Within hybrid DFT (HSE06), Sc5Ru (C2/m) is found to have an energy of formation of -0.30 eV per atom.
TaPt6Al (P4/mmm, No. 123) was studied in DFT (r2SCAN), where its energy of formation equals -0.76 eV per atom.
Within DFT (r2SCAN), Au2Ga2GeO6 (C2/m, No. 12) (P = 9 GPa) is found to have a volume of 12.0 Å³ per atom.
Within DFT (PBEsol), NaFeI4 (I-4, No. 82) is found to have a volume of 42.7 Å³ per atom.
Sr2NiAuN (P4/mmm, No. 123) was studied in DFT (PBEsol), where its resistivity times mean free path, ρλ (in the basal plane) equals 29.14 10⁻¹⁶ Ω m², its resistivity times mean free path, ρλ (along c) equals 9.286 10⁻¹⁶ Ω m², its Poisson's ratio (Hill average) equals 0.281, its longitudinal speed of sound in a polycrystal equals 4.125 km/s, its transverse speed of sound in a polycrystal equals 2.278 km/s and its elastic Debye temperature equals 277.7 K.
Within MACE-MPA-0 (machine-learned potential), Ca2PdSn3 (Cm, No. 8) is found to have an energy of formation of -0.64 eV per atom.
Within DD-RSH-CAM, AcCuOTe (P4/nmm) (+1% biaxial strain in the (001) plane) is found to have a calculated smallest direct gap of 2.644 eV.
SrS (P63/mmc, No. 194) was studied in rVV10, where its calculated band gap equals 2.65 eV. In experiments on SrS (face-centred cubic, Fm-3m), the band gap is 4.3 eV.